First-principles data

monoclinic HfO2(-111) hydroxylated to 2.3 bridged and 2.3 terminal OH groups/nm², C atom (bonded to 3 H and C; one of 6 alike) of intact adsorbed W(NtBu)2(NMe2)2, at a coverage of 0.57/nm²
functional: HSE06 ΔSCF on r2SCAN+rVV10 geometries
remark: not checked against measurements; at best metastable, as a reacted form is lower
core-level C 1s binding-energy shift (relative to C bonded to 3 H and C in gaseous W(NtBu)2(NMe2)2): 0.11 eV

amorphous SiO2 with surface densities of 2.1 OSi(CH3)3 and 2.1 OH per nm², C atom (in C2H4O; bonded to 3 H and C) of reacted MeCHO (turned into C3H7O (with CH3 from the slab, on Si)), at a coverage of 0.69/nm²
functional: PBEsol ΔSCF on r2SCAN+rVV10 geometries
remark: not checked against measurements; one small patch, and a learned potential made the glass; the surface is metastable, as it has a lower form; other products may be lower
core-level C 1s binding-energy shift (relative to C bonded to 3 H and C in gaseous MeCHO): -1.74 eV